Simulation summary

* Ir4NiCuGa2 (P4/mmm): DFT (PBEsol) density of states within about 0.4 eV of the Fermi level 0.896 states/eV per atom, spin polarisation near the Fermi level -6.64 %, largest spin moment on one atom 0.698 μB
* Sr2In2Bi2As (C2/m), lead on the bismuth site (Pb_Bi), 1 of 8 replaced: r2SCAN+SOC density of states within about 0.4 eV of the Fermi level 0.314 states/eV per atom
* Ti10Sn7 (P-31m): HSE06 hybrid DFT density of states within about 0.4 eV of the Fermi level 0.602 states/eV per atom
* Ti3Co2Al3 (P-62m): r2SCAN meta-GGA density of states within about 0.4 eV of the Fermi level 0.531 states/eV per atom
* TaSn3S6Se2 (Pm): r2SCAN+D3(BJ) density of states within about 0.4 eV of the Fermi level 0.167 states/eV per atom
* RhZn2Ga (P4/mmm): DFT (PBEsol) density of states within about 0.4 eV of the Fermi level 0.396 states/eV per atom
* Zr4TiIn5 (P4/mmm), neutral indium antisite on the titanium site (In_Ti), 40 atoms/cell: r2SCAN meta-GGA density of states within about 0.4 eV of the Fermi level 0.573 states/eV per atom
* Hf4InSn (P4/mcc): HSE06 hybrid DFT density of states within about 0.4 eV of the Fermi level 0.504 states/eV per atom
* NbSnTe3Se (Pm): DFT-LDA density of states within about 0.4 eV of the Fermi level 0.463 states/eV per atom
* NbV2C (Cmcm), molybdenum on the vanadium site (Mo_V), 1 of 12 replaced: DFT-LDA density of states within about 0.4 eV of the Fermi level 0.510 states/eV per atom
* ZrTi2N (Cmmm): r2SCAN meta-GGA density of states within about 0.4 eV of the Fermi level 0.549 states/eV per atom
* Nb6RuIn (Pm-3): rVV10 density of states within about 0.4 eV of the Fermi level 0.811 states/eV per atom
* Ta2MoSi2C5 (P3m1): r2SCAN+SOC density of states within about 0.4 eV of the Fermi level 0.404 states/eV per atom
* Sc4CSe2S (I-4m2): BEEF-vdW density of states within about 0.4 eV of the Fermi level 0.424 states/eV per atom
* Ru5Al6 (C2/m), neutral missing aluminum atom (v_Al) (6-fold site), 33 atoms/cell: HSE06 hybrid DFT density of states within about 0.4 eV of the Fermi level 0.456 states/eV per atom
* epsilon-FeSi-type nickel monosilicide, iridium on the silicon site (Ir_Si), 1 of 16 replaced: DFT (PBEsol) density of states within about 0.4 eV of the Fermi level 0.352 states/eV per atom
* TiV5Sb2 (P-4m2): r2SCAN+D3(BJ)+SOC density of states within about 0.4 eV of the Fermi level 0.999 states/eV per atom
* TiMo3Se7Te (P1), neutral oxygen interstitial (O_i), 24 atoms/cell: HISS (remark: doubtful: the average over energy may be far from the value at the Fermi level itself, and can even change the other way) density of states within about 0.4 eV of the Fermi level 0.050 states/eV per atom
* Nb2Mo2S7Se (Pm), Br substituting for S (site 2 of 7), 1 in 14: DFT-LDA density of states within about 0.4 eV of the Fermi level 0.455 states/eV per atom
* Ti2CF2, neutral missing carbon atom (v_C) in a sheet, 45 atoms/cell: r2SCAN meta-GGA density of states within about 0.4 eV of the Fermi level 0.399 states/eV per atom
* ZnGa5O8 (I-4m2), neutral missing gallium atom (v_Ga) (4-fold site), 28 atoms/cell: HSE06 hybrid DFT density of states within about 0.4 eV of the Fermi level 0.174 states/eV per atom
* Ta2FeB2 (P4/mbm), neutral missing iron atom (v_Fe), 30 atoms/cell: HSE12s density of states within about 0.4 eV of the Fermi level 0.224 states/eV per atom, spin polarisation near the Fermi level -2.15 %, net spin moment of the cell 12.21 μB, largest spin moment on one atom 3.145 μB
* Co5Ni2Ge4 (P3m1), neutral cobalt antisite on the nickel site (Co_Ni) (14-fold site), 33 atoms/cell: r2SCAN meta-GGA density of states within about 0.4 eV of the Fermi level 0.647 states/eV per atom, spin polarisation near the Fermi level -36.16 %, net spin moment of the cell 19.75 μB, largest spin moment on one atom 1.992 μB
* CsCl-type IrAl, lithium on the iridium site (Li_Ir), 1 of 16 replaced: BEEF-vdW density of states within about 0.4 eV of the Fermi level 0.204 states/eV per atom